| Formula | Case | Functional | Result |
|---|---|---|---|
| bare zinc-blende ZnS(110) | etch step ClF3(g) → ClF2 (on 1 S and 1 Zn) + F (on 1 Zn) (ClF3 breaking its Cl-F bond), 1.22 nm² cell | r²SCAN+rVV10 | zero-point correction to the activation barrier (from the adsorbed state) -0.01 eV; zero-point correction to the transition-state energy (relative to the separated reactants) 0.00 eV; zero-point correction to the adsorption energy before reaction 0.01 eV; zero-point correction to the reaction energy (from the separated reactants to the product) -0.02 eV |
| α-cristobalite SiO2(101) with a single-silanol density of 4.9 nm⁻² | reaction O-B(OEt)2* + H2O → O-B(OH)(OEt)* + EtOH (co-reactant's ligand exchange; following O-H* + B(OEt)3 → O-B(OEt)2* + EtOH; the grafted B is bonded to one O of the surface), 1.63 nm² cell | r²SCAN+rVV10 | zero-point correction to the activation barrier (from the adsorbed state) -0.12 eV; zero-point correction to the transition-state energy (relative to the separated reactants) 0.01 eV; zero-point correction to the adsorption energy before reaction 0.12 eV; zero-point correction to the reaction energy (from the separated reactants to the separated products) 0.08 eV |
| β-Si3N4(0001) surface with 6.0 NH2/nm² and 6.0 NH/nm² | reaction Ga-N-H* + TaCl5 → Ga-N-TaCl4* + HCl (next cycle's ligand exchange; following N-H* + GaMe3 → N-GaMe2* + CH4 and then N-GaMe2* + NH3 → N-GaMe(NH2)* + CH4 and then N-GaMe(NH2)* + NH3 → N-Ga(NH2)2* + CH4; the grafted Ga is bonded to one N and one NH2 of the surface), 1.50 nm² cell | r²SCAN+rVV10 | zero-point correction to the activation barrier (from an intermediate) -0.15 eV; zero-point correction to the transition-state energy (relative to the separated reactants) -0.12 eV; zero-point correction to the adsorption energy before reaction 0.07 eV; zero-point correction to the reaction energy (from the separated reactants to the separated products) -0.14 eV |
| otherwise clean Ge(001)-2×1 under −3.0% in-plane strain | reaction SiH3* → SiH2* + H* (decomposition of an adsorbed fragment; the group's H moves to a surface Ge atom that is three or more bonds from its site, and its Si atom bonds to a surface Ge atom that is two bonds from its site) at the two atoms of one dimer (Ge-SiH3 and Ge-H), 2.41 nm² cell | r²SCAN+rVV10 | zero-point correction to the activation barrier -0.10 eV |